Calculated properties

Within DFT (r2SCAN), CuRhS2 (space group R3m) is found to have an electron effective mass in the ab plane of 0.50 mₑ and an electron mass parallel to the c-axis of 0.43 mₑ.

Within r²SCAN+rVV10, GeSe4U (space group P2/m) is found to have a conduction-band effective mass along b of 1.5 mₑ.

RbLa2CoO5 (space group P4/mbm) was studied in r²SCAN+U, where its electron effective mass in the ab plane equals 29 mₑ and its electron mass parallel to the c-axis equals 22 mₑ.

ZnPaCl6 (space group C2/m) was studied in r²SCAN+rVV10, where its conduction-band effective mass along the [10−1] axis equals 1.8 mₑ, its electron mass 2° off the [101] direction equals 6.5 mₑ and its conduction-band effective mass along b equals 16 mₑ.

Within r²SCAN+U, F6Mg2Mn (space group P-31m) is found to have an electron effective mass in the ab plane of 0.54 mₑ and an electron mass parallel to the c-axis of 0.60 mₑ.

F8K3Ti (space group Cmcm) was studied in DFT (r2SCAN), where its electron mass parallel to the c-axis equals 28 mₑ.

C14H12F2MgO6 (space group P21/c) was studied in r²SCAN+rVV10, where its conduction-band effective mass along b equals 5.4 mₑ, its electron effective mass at 22° from the c axis equals 8.1 mₑ and its electron mass 6° off the [101] direction equals 17 mₑ.

CsS2Tb (space group P63/mmc) was studied in r²SCAN+rVV10, where its electron effective mass in the ab plane equals 0.47 mₑ and its electron mass parallel to the c-axis equals 0.56 mₑ.